Simulation summary

Compound, Symmetry, System, Theory, Refractive index at 589 nm with excitons, experiment
magnesium selenide (MgSe), "P42/mnm, tetragonal", -, G0W0+BSE, 2.188, MgSe (phase not stated): refractive index 2.42 (at 589 nm)
barium hafnium zirconium oxide (Ba3HfZr2O9), "P-3m1, trigonal", -, G0W0+BSE, 2.198, -
SrBrI, "P4/nmm, tetragonal", -, G0W0+BSE, 2.054, -
wurtzite ZnS, -, "+3% shear, axes [0001] and [11-20]", HSE06+BSE, 2.587, unstrained ZnS (phase not stated): refractive index 2.356 (Ag-activated)
cesium yttrium thallium selenide (CsY2TlSe4), "P-6m2, hexagonal", under uniaxial strain of -1% in the [0001] direction, HSE06+BSE, 2.815, -
SiC, "P3m1, trigonal", under uniaxial strain of -1.5% in the [11-20] direction, HSE06+BSE, 2.701, "unstrained SiC (wurtzite, P63mc): refractive index 2.648 (at 589.5 nm)"
cesium magnesium beryllium bromide (CsMgBeBr5), "P1, triclinic", in the unit cell of CsMgBeCl5, HSE06+BSE, 1.928, -
AlB2N3, "P-4m2, tetragonal", (001) plane strained biaxially by +1.5%, HSE06+BSE, 2.197, -